First-principles data

[B2GP-PLYP-D3(BJ)//ωB97X-D3(BJ)] gas-phase dissociative electron attachment e⁻ + SeMe(NCO) → Se(NCO)⁻ + CH3 (remark: not checked against measurements): thermochemical threshold energy at 0 K = -0.03 eV
[PBE0-D3(BJ)//ωB97X-D3(BJ)] the gas-phase dissociative electron attachment e⁻ + AlH(OH)2 → Al(OH)2 + H⁻ (remark: not checked against measurements): thermochemical threshold energy at 0 K = 2.86 eV
[B2GP-PLYP-D3(BJ)//ωB97X-D3(BJ)] gas-phase dissociative ionization e⁻ + SnMe3(SiCl3) → SnMe3 + SiCl3⁺ + 2 e⁻ (remark: not checked against measurements): thermochemical threshold energy at 0 K = 10.91 eV
[CCSD(T)//ωB97X-D3(BJ)] F⁻ formation from gaseous RuOF2 by electron-induced ion-pair dissociation, leaving RuOF⁺ (remark: not checked against measurements; some of this molecule's thresholds have a large triples correction): thermochemical threshold energy at 0 K = 9.98 eV
[CCSD(T)//ωB97X-D3(BJ)] Hf(NH3)⁺ formation from gas-phase HfF(NH3) (e⁻ + HfF(NH3) → Hf(NH3)⁺ + F + 2e⁻) (remark: not checked against measurements; spin-contaminated): thermochemical threshold energy at 0 K = 12.52 eV
[r2SCAN-D4//ωB97X-D3(BJ)] GaFCl⁺ formation from gas-phase GaHFCl (e⁻ + GaHFCl → GaFCl⁺ + H + 2e⁻) (remark: not checked against measurements): thermochemical threshold energy at 0 K = 11.99 eV
[PBE0-D3(BJ)//ωB97X-D3(BJ)] reaction CHF2CF2CH2F(g) + e⁻ → CH2FCF2(g) + CHF2⁺(g) + 2e⁻, parent molecule: 1,1,2,2,3-pentafluoropropane: thermochemical threshold energy at 0 K = 12.48 eV
[r2SCAN-D4//ωB97X-D3(BJ)] the gas-phase ion-pair formation e⁻ + SiH2(NEt2) → SiH(NEt2)⁺ + H⁻ + e⁻ (remark: not checked against measurements): thermochemical threshold energy at 0 K = 9.20 eV